Calculated properties

Calculations on Sr₂Cu₃O₄I₂ [I4/mmm] with DFT (r2SCAN) yield a nearest neighbours (Cu–O) of 1.95 Å, a nearest neighbours (Sr–O) of 2.61 Å and a nearest neighbours (Sr–I) of 3.35 Å.
Calculations on LiPd₂Sn₂ [P-3m1] with DFT (r2SCAN) yield a nearest neighbours (Pd–Sn) of 2.67 Å and a nearest neighbours (Li–Pd) of 2.74 Å.
Calculations on C7H4AgBrO3 [P21/c] with r2SCAN+rVV10 yield a nearest neighbours (H–O) of 1.01 Å, a nearest neighbours (H–C) of 1.08 Å, a nearest neighbours (C–O) of 1.25 Å, a nearest neighbours (C–C) of 1.38 Å, a nearest neighbours (C–Br) of 1.90 Å and a nearest neighbours (Ag–O) of 2.19 Å.
With DFT (r2SCAN), we obtain for MAX-phase Nb₂GeC a nearest neighbours (Nb–C) of 2.21 Å and a nearest neighbours (Nb–Ge) of 2.71 Å.
With DFT (r2SCAN), we obtain for Ni₂Be₄Si [P6₃mc] a nearest neighbours (Be–Be) of 2.05 Å, a nearest neighbours (Ni–Be) of 2.11 Å and a nearest neighbours (Ni–Si) of 2.37 Å.
Calculations on Mg₂FeO₄ [Fd-3m] with r2SCAN+U yield a nearest neighbours (Fe–O) of 1.85 Å and a nearest neighbours (Mg–O) of 2.06 Å.
With r2SCAN+rVV10, we obtain for RbAgZnCl₄ [P2₁/m] a nearest neighbours (Zn–Cl) of 2.23 Å, a nearest neighbours (Ag–Cl) of 2.56 Å and a nearest neighbours (Rb–Cl) of 3.21 Å.
Calculations on Cs₃TbTm₂Se₆ [C2/m] with r2SCAN+rVV10 yield a nearest neighbours (Tm–Se) of 2.84 Å, a nearest neighbours (Tb–Se) of 2.88 Å and a nearest neighbours (Cs–Se) of 3.54 Å.